Computed values

| Formula | Symmetry | Case | Method | Remark | Result |
|---|---|---|---|---|---|
| W2S3Se | Pm | sheet, 3 layers | LDA | doubtful | electron affinity 4.48 eV |
| orthorhombic AlGa2As3 | Imm2, no. 44 | (010) slab, 18.3 Å slab | HSE06@PBE | - | electron affinity 3.84 eV |
| cubic Sr3Ba | Fm-3m, no. 225 | Ba_i× defect, 32-atom supercell, Ba-rich conditions | MACE-MPA-0 (machine-learned potential) | - | formation energy 1.72 eV |
| monoclinic Mo2WNb2 | C2/m, no. 12 | - | r2SCAN | - | density of states within about 0.2 eV of the Fermi level 0.501 states/eV per atom |
| YSc3AlInAs6 | Pmm2 | neutral As vacancy (site 3 of 6), 24-atom cell, from the pure elements | LDA | doubtful: it includes the strain energy of another functional's geometry | formation energy 2.10 eV |
| tetragonal VNb2CN2 | I4/mmm, no. 139 | (001) slab, 6.7 Å slab | PBE | - | mean distance to the nearest neighbour 2.092 Å; distance between the film's outermost nuclei 4.456 Å; shortest distance between two atoms 2.007 Å |
| Ga2PAs | P3m1 | - | PBE | - | volume 22.2 Å³ per atom |
| rhombohedral AlGaSb2 | R3m, no. 160 | (11-20) slab, 8.7 Å slab | PBEsol | - | electron affinity 4.13 eV |